amorphous InGaZnO4 with a low mass density of 5.53 g cm⁻³, Ga atom (bonded to 4 O; 3.58 Å from the defect) at an O vacancy holding one H (charge +1; as H on metal; the missing O was bonded to 1 Ga and 3 Zn; nearest metals Ga at 1.9 Å, Zn at 2.1 Å, Zn at 2.7 Å, Zn at 3.3 Å and Zn at 3.4 Å) by HSE06 on r²SCAN geometries (remark: such values missed their lab check; a learned potential made the glass) -> quadrupole coupling C_Q of ⁷¹Ga 12.5 MHz